First-principles data

| Crystal | Space group | Case | Method | Remark | Result |
|---|---|---|---|---|---|
| lead hafnate | R3c | - | r²SCAN | - | length of lattice vector a 5.842 angstrom; cell parameter along the c axis 14.46 angstrom |
| KIrS2 | R3m | - | r²SCAN | - | length of lattice vector a 3.692 angstrom; cell parameter along the c axis 20.50 angstrom; density ρ 6.081 g/cm3; nearest-neighbor distance averaged over all atoms 2.580 angstrom; shortest interatomic distance d$_{min}$ 2.407 angstrom |
| cubic Laves phase TaCr$_{2}$ | - | point defect Na$_{Cr}$, sublattice concentration 1/16 | r²SCAN | - | length of lattice vector a 6.933 angstrom; mean distance between the dopant and its 6 nearest neighbours 2.554 angstrom; per-atom volume change ΔV/V$_{0}$ 1.707 % |
| Y$_{2}$C$_{3}$N$_{6}$ | C2/m | - | HSE06 | - | length of lattice vector a 14.30 angstrom; length of lattice vector b 3.792 angstrom; cell parameter along the c axis 5.202 angstrom |
| Tl2MnSiSe4 | I-42m | - | HSE06 | not the ground state | length of lattice vector a 8.145 angstrom; cell parameter along the c axis 6.562 angstrom; density ρ 6.162 g/cm3; nearest-neighbor distance averaged over all atoms 2.577 angstrom; shortest interatomic distance d$_{min}$ 2.292 angstrom |
| Y$_{6}$AsN$_{2}$S$_{2}$ | C2/m | - | r²SCAN | - | length of lattice vector a 6.424 angstrom; length of lattice vector b 11.30 angstrom; cell parameter along the c axis 6.554 angstrom |
| ScZrPd$_{6}$ | P4/mmm | - | r²SCAN | - | length of lattice vector a 3.987 angstrom; cell parameter along the c axis 7.990 angstrom |
| ordered InP$_{0.625}$As$_{0.25}$Sb$_{0.125}$ | Amm2 | - | r²SCAN | - | length of lattice vector a 8.543 angstrom; length of lattice vector b 8.538 angstrom; cell parameter along the c axis 12.07 angstrom |